Simulation summary

Formula, Case, Functional, Remark, Result
beta-Si3N4, "Au interstitial (Au_{i}), net magnetization 1 μB (q = -2), 0 μB (q = -3)", HSE06 hybrid DFT, "one charge is never the lowest (negative U); such barriers missed their lab check, and real ones can be far lower", "classical barrier to electron trapping by the defect in charge state -2, from configuration-coordinate curves 0.03 eV; Eb (Marcus), electron capture, q = -2 0.02 eV"
ferroelectric orthorhombic HfO2, "O vacancy defect (Vac_{O}), 4-fold Hf-coordinated O site, mean distance 2.18 Å, total magnetic moment 1 μB for q = +1 and 0 μB for q = 0, metastable configuration for q = +1", r2SCAN meta-GGA, "such barriers missed their lab check, and real ones can be far lower", "classical barrier to electron trapping by the defect in charge state +1, from configuration-coordinate curves 0.25 eV; Eb (Marcus), electron capture, q = +1 0.20 eV; classical barrier for hole capture at charge state 0 (configuration-coordinate diagram) 1.26 eV; hole capture barrier from Marcus theory (initial charge state 0) 1.20 eV"